La1 Sn2 Y1 (#6) / r²SCAN / bulk modulus B0: 64 GPa